{"formula": "intermetallic Pd2ZnIn2", "sg": "P-3m1", "xc": "DFT (r2SCAN)", "states at the Fermi level [per eV per atom]": 0.29}
{"formula": "intermetallic BaSr2Ni", "sg": "Cmcm", "xc": "r2SCAN+rVV10", "states at the Fermi level [per eV per atom]": 0.53}
{"formula": "intermetallic Ca2PtAu3Sn4", "sg": "P-4m2", "xc": "DFT (r2SCAN)", "states at the Fermi level [per eV per atom]": 0.42}
{"formula": "Yb4Ni13C4 (ytterbium nickel carbide)", "sg": "Cmmm", "xc": "DFT (r2SCAN)", "states at the Fermi level [per eV per atom]": 1.24}
{"formula": "CuNi5S8 (copper nickel sulfide)", "sg": "F-43m", "xc": "DFT (r2SCAN)", "states at the Fermi level [per eV per atom]": 0.48}
{"formula": "intermetallic YTiIr", "sg": "P4/nmm", "xc": "DFT (r2SCAN)", "states at the Fermi level [per eV per atom]": 1.31}
{"formula": "RbK3Pt2As2", "sg": "Pm", "xc": "r2SCAN+rVV10", "states at the Fermi level [per eV per atom]": 0.28}
{"formula": "Zr9W4B (zirconium tungsten boride)", "sg": "P6_3/mmc", "xc": "DFT (r2SCAN)", "states at the Fermi level [per eV per atom]": 0.71}
{"formula": "intermetallic Mg16ZnAl12", "sg": "I-43m", "xc": "DFT (r2SCAN)", "states at the Fermi level [per eV per atom]": 0.29}
{"formula": "Y6CrTe2 (yttrium chromium telluride)", "sg": "P-62m", "xc": "r2SCAN+rVV10", "states at the Fermi level [per eV per atom]": 0.62}
{"formula": "CeAgSn", "sg": "P63mc", "xc": "DFT (r2SCAN)", "states at the Fermi level [per eV per atom]": 0.039}
{"formula": "Ca2Ni4GeP3", "sg": "P-4m2", "xc": "DFT (r2SCAN)", "states at the Fermi level [per eV per atom]": 0.53}
{"formula": "CaHfRuO6", "sg": "P-31c", "xc": "DFT (r2SCAN)", "states at the Fermi level [per eV per atom]": 0.47}
{"formula": "intermetallic RbAu4In2", "sg": "I4/mcm", "xc": "DFT (r2SCAN)", "states at the Fermi level [per eV per atom]": 0.28}
{"formula": "Sr2CuAu4Ge3 (strontium copper gold germanide)", "sg": "P-4m2", "xc": "DFT (r2SCAN)", "states at the Fermi level [per eV per atom]": 0.34}
{"formula": "TbTe3", "sg": "Cmcm", "xc": "r2SCAN+rVV10", "states at the Fermi level [per eV per atom]": 0.20}